Computed values

## FePdCu2 in P4mm, #99, uniaxially strained by +1% along [100]
r2SCAN results
remark: without LO-TO splitting
highest Γ-point phonon frequency: 254 cm-1

## ordered Cs0.5RbNa1.5P in R-3m, #166
MACE-MPA-0 (machine-learned potential) results
remark: without LO-TO splitting
highest Γ-point phonon frequency: 312 cm-1

## Mg2Pb2SnS5 in R3m
r2SCAN results
remark: without LO-TO splitting
highest Γ-point phonon frequency: 325 cm-1

## ZrAl2Si in I4/mmm
LDA results
remark: without LO-TO splitting
highest Γ-point phonon frequency: 340 cm-1

## TlSbS3 in Cmc21, #36
PET-OMat-S+D3(BJ) (machine-learned potential) results
remark: without LO-TO splitting
highest Γ-point phonon frequency: 294 cm-1

## Ga4NP2As in I-42m, #121, sheared by +1.8% between the [110] and [001] axes
HSE06 results
remark: without LO-TO splitting
highest Γ-point phonon frequency: 556 cm-1

## TaPt6Sn in P4/mmm, #123
MACE-MPA-0 (machine-learned potential) results
remark: without LO-TO splitting
highest Γ-point phonon frequency: 164 cm-1

## V4Cr2N3 in C2, #5, constrained to the Nb2V4N3 lattice
PBEsol results
remark: without LO-TO splitting
highest Γ-point phonon frequency: 579 cm-1

## Rh5Ag in P4/mmm, #123, P = 4 GPa
MACE-MPA-0 (machine-learned potential) results
remark: without LO-TO splitting
highest Γ-point phonon frequency: 196 cm-1

## MgGa2SnN4 in I-42m, #121
r2SCAN results
remark: without LO-TO splitting
highest Γ-point phonon frequency: 668 cm-1

## CoMg in Pm-3m, #221
HISS results
remark: doubtful; without LO-TO splitting
highest Γ-point phonon frequency: 243 cm-1

## Fe2Al3 in P-3m1, on the lattice of Fe2Ga3
r2SCAN results
remark: without LO-TO splitting
highest Γ-point phonon frequency: 401 cm-1

## Lu2TeH4 in R-3m, #166
MACE-MPA-0 (machine-learned potential) results
remark: without LO-TO splitting
highest Γ-point phonon frequency: 1219 cm-1

## MgCd6SeTe6 in R3m
r2SCAN results
remark: without LO-TO splitting
highest Γ-point phonon frequency: 262 cm-1

## La2OS2 in P4/nmm
r²SCAN+D3(BJ) results
remark: without LO-TO splitting
highest Γ-point phonon frequency: 504 cm-1

## ordered Ba0.5Sr1.5MgAs2 in Cm, #8
r2SCAN results
remark: without LO-TO splitting
highest Γ-point phonon frequency: 275 cm-1

## Sr2PtAl in R3m, +2% uniaxial strain along [11-20]
r2SCAN results
remark: without LO-TO splitting
highest Γ-point phonon frequency: 296 cm-1

## BeZnS2 in Pmc21, #26
PBEsol results
remark: without LO-TO splitting
highest Γ-point phonon frequency: 584 cm-1

## MgScGa in P63/mmc
PBEsol results
remark: without LO-TO splitting
highest Γ-point phonon frequency: 340 cm-1

## V4ZnAlC2 in P-6m2, #187
PBEsol results
remark: without LO-TO splitting
highest Γ-point phonon frequency: 736 cm-1

## Ru5Pt3 in P-6m2, #187
PBEsol results
remark: without LO-TO splitting
highest Γ-point phonon frequency: 272 cm-1

## ordered GeS0.5Te0.5Se in Cm, #8
r²SCAN+D3(BJ) results
remark: without LO-TO splitting
highest Γ-point phonon frequency: 396 cm-1

## ordered Sn0.25Si0.375Ge0.375 in Pm, #6, uniaxially strained by +2% along [001]
SevenNet-0 (machine-learned potential) results
remark: without LO-TO splitting
highest Γ-point phonon frequency: 339 cm-1

## ordered Cd0.5Mg0.5Se0.25S0.75 in C2, #5
HSE06 results
remark: without LO-TO splitting
highest Γ-point phonon frequency: 343 cm-1